Computed values

interstitial C at a Σ17 61.9° (1 -5 5)/(-7 -1 1) asymmetric GB in bcc Mo, number 41 of 64 candidate sites, most stable first, ranked by a machine-learned force field, solute areal density 0.71 nm⁻² by PBEsol (remark: not checked against measurements; may depend on the cell's size) => energy of segregation from the most favorable bulk Mo site (negative for exothermic segregation) -0.69 eV